Within PBEsol, neutral antisite Ni on the Pt sublattice (NiPt) in Ca3 Ni7 Pt2 (space group R-3m) (36-atom cell) is found to have a density of states within about 0.4 eV of the Fermi energy of 1.079 states/eV per atom, a spin polarisation of the electronic states near the Fermi level of -21.92 % and a max. atomic spin moment m_s of 0.466 μ_B. Si on the In site (SiIn) (4-fold site) in In4 Mg1 S8 Sn1 (space group R3m) (1 in 8) was studied in r2SCAN, where its density of states within about 0.4 eV of the Fermi energy equals 0.160 states/eV per atom. In5 Rh1 (space group Pmma) was studied in HSE06, where its density of states within about 0.4 eV of the Fermi energy equals 0.302 states/eV per atom. Within r2SCAN, As on the Ni site (AsNi) in L10 NiPt (space group P4/mmm) (25% As) is found to have a density of states within about 0.4 eV of the Fermi energy of 0.838 states/eV per atom, a spin polarisation of the electronic states near the Fermi level of -51.98 %, a total magnetization of the cell of 3.588 μ_B and a max. atomic spin moment m_s of 0.934 μ_B. Ag1 Ba4 P1 (space group P2/m) was studied in HSE06, where its density of states within about 0.4 eV of the Fermi energy equals 0.753 states/eV per atom. S4 Sn1 W1 (space group Cm) was studied in rev-vdW-DF2, where its density of states within about 0.4 eV of the Fermi energy equals 0.383 states/eV per atom. Hf3Zr3GaBi2 (space group P-62m) was studied in r2SCAN+rVV10, where its density of states within about 0.4 eV of the Fermi energy equals 0.383 states/eV per atom. Within LDA, Ni on the Al site (NiAl) in Al2 Pt3 Zr1 (space group P6₃/mmc) (1 in 12) is found to have a density of states within about 0.4 eV of the Fermi energy of 0.422 states/eV per atom. Within PBEsol, a neutral B interstitial defect (Bᵢ) in Cu1 Ga4 Ir3 Sr2 (space group P-4m2) (30-atom cell) is found to have a density of states within about 0.4 eV of the Fermi energy of 0.471 states/eV per atom. Within GAM, BaSrNi2Zn2Ge4 (space group C222) is found to have a density of states within about 0.4 eV of the Fermi energy of 0.531 states/eV per atom and a mixing energy relative to SrNiZnGe₂ and BaNiZnGe₂ in the I-4m2 structure of 5.369 meV/atom. Se3 Sn2 Te3 Zr1 (space group Cm) was studied in rev-vdW-DF2, where its density of states within about 0.4 eV of the Fermi energy equals 0.321 states/eV per atom. Hf4 N3 Si1 (space group P6₃/mmc) was studied in PBEsol (remark: doubtful: the k-mesh, or the interpolation on it, may be too coarse), where its density of states within about 0.4 eV of the Fermi energy equals 0.364 states/eV per atom. Ag on the Co site (AgCo) in Al1 Co2 Fe1 (space group Fm-3m) (12.5% Ag) was studied in PBEsol+SOC, where its density of states within about 0.4 eV of the Fermi energy equals 0.629 states/eV per atom, its total magnetization of the cell equals 19.78 μ_B, its max. atomic spin moment m_s equals 2.758 μ_B and its largest magnitude of the atomic orbital moment μ_L equals 0.055 μ_B. Au5 La1 (space group P6/mmm) was studied in AM05, where its density of states within about 0.4 eV of the Fermi energy equals 0.550 states/eV per atom. Within LDA, δ-AuSn (space group P63/mmc) is found to have a density of states within about 0.4 eV of the Fermi energy of 0.327 states/eV per atom. Y2Ir3Ga (space group R-3m) was studied in LDA, where its density of states within about 0.4 eV of the Fermi energy equals 0.634 states/eV per atom.